Simulation summary

r2SCAN+rVV10 predicts that Si,Sn-codoped polar orthorhombic HfO2 (Pca2₁) with 3.12% Si and 3.12% Sn on the cation sites (0 GPa, Hf30SiSnO64 quasirandom supercell, single configuration) has a mean Z* of Si of 4.36 e, a mean Z* of Hf of 5.19 e, a mean Z* of Sn of 4.52 e and a mean Z* of O of -2.57 e.